Computed values

- hexagonal PbTe2Zn (P63mc, hexagonal): r2SCAN+rVV10 hole eff. mass (directional harmonic avg.) 0.676 mₑ
- CsKMnF6 (F-43m): PBE+U (remark: doubtful) hole eff. mass (directional harmonic avg.) 6.609 mₑ
- HAlO2 (Pnma), on the lattice of HGaO2: rSCAN hole eff. mass (directional harmonic avg.) 2.195 mₑ
- GaAl7As4Sb4 (Cm), +1.5% biaxial strain in the (100) plane: optB88-vdW hole eff. mass (directional harmonic avg.) 0.182 mₑ
- trigonal S7SeZn8 (P3m1, trigonal), at a pressure of 20 GPa: mBJ hole eff. mass (directional harmonic avg.) 0.529 mₑ
- monoclinic HfCl4 (hafnium tetrachloride) (P2/c, monoclinic), under uniaxial strain of -3% in the [001] direction, other dimensions fixed: optB88-vdW (remark: doubtful) hole eff. mass (directional harmonic avg.) 2.413 mₑ
- monoclinic MgGeO3 (magnesium metagermanate) (C2/m, monoclinic), ε_biax = +3% in the (001) plane, all other strains zero: DFT (PBE) (remark: doubtful) hole eff. mass (directional harmonic avg.) 5.546 mₑ
- rhombohedral GaInO3 (R3c, rhombohedral): DFT (PBEsol) hole eff. mass (directional harmonic avg.) 1.520 mₑ
- orthorhombic BaCl2F2Sr (Imma, orthorhombic), ε_[010] = -1%, uniaxial: PBE+D3(BJ) hole eff. mass (directional harmonic avg.) 1.750 mₑ, energy relative to the unstrained structure 0.388 meV atom⁻¹, σ_uniaxial (tensile > 0) -0.575 GPa
- tetragonal In2N5Sc3 (I4/mmm, tetragonal), ε_biax = +1.5% in the (110) plane, all other strains zero: DFT (PBEsol) (remark: doubtful: the gap is so narrow that the bands may be inverted) hole eff. mass (directional harmonic avg.) 0.482 mₑ
- rhombohedral aluminum carbide: DFT (r2SCAN) hole eff. mass (directional harmonic avg.) 0.729 mₑ
- cubic Si7Sn (P-43m, cubic), ε_biax = +1% in the (001) plane, all other strains zero: DFT (PBE) (remark: doubtful: the gap is so narrow that the bands may be inverted) hole eff. mass (directional harmonic avg.) 0.196 mₑ
- orthorhombic Al2O5Zr (Cmcm, orthorhombic), ε_biax = +3% in the (001) plane, all other strains zero: DFT (PBEsol) hole eff. mass (directional harmonic avg.) 1.082 mₑ, energy relative to the unstrained structure 24.87 meV atom⁻¹, direction-averaged in-plane stress σ_ip (positive for tension) 11.18 GPa
- tetragonal BaHf2O6Sr (P4/mmm, tetragonal): MS2 (remark: doubtful) hole eff. mass (directional harmonic avg.) 1.218 mₑ
- monoclinic Br2H4MnO2 (C2/m, monoclinic), ε_[010] = +3%, uniaxial: r2SCAN+rVV10 (remark: not the ground state; doubtful) hole eff. mass (directional harmonic avg.) 1.648 mₑ
- Hf3ZrS8 (C2/m): rev-vdW-DF2 hole eff. mass (directional harmonic avg.) 0.648 mₑ
- orthorhombic SiS2 (Ibam), at 2 GPa: revPBE+D3(BJ) hole eff. mass (directional harmonic avg.) 1.216 mₑ
- cubic perovskite cesium germanium triiodide: DFT (r2SCAN) hole eff. mass (directional harmonic avg.) 0.051 mₑ
- trigonal Al2O6SiZn (P-3m1, trigonal), at a pressure of 1.5 GPa: DFT (LDA) hole eff. mass (directional harmonic avg.) 1.355 mₑ
- monoclinic InN4Sc2Y (P2/m, monoclinic): rev-vdW-DF2 hole eff. mass (directional harmonic avg.) 0.402 mₑ
- tetragonal BrClK2 (P4/mmm, tetragonal), at a pressure of 1.5 GPa: DFT (PBE) hole eff. mass (directional harmonic avg.) 1.364 mₑ
- cubic CdLu2S4 (Fd-3m, cubic): PBE+D3(BJ) hole eff. mass (directional harmonic avg.) 0.445 mₑ
- rhombohedral GeHfO6Zn2 (R3, rhombohedral): DFT (PBE) hole eff. mass (directional harmonic avg.) 3.425 mₑ
- monoclinic K2N2O3S3 (Pm, monoclinic): revPBE (remark: doubtful) hole eff. mass (directional harmonic avg.) 5.309 mₑ